hexagonal BaTiO3 (10-13) surface [#194]; r2SCAN; surface formation energy: 1.22 J/m²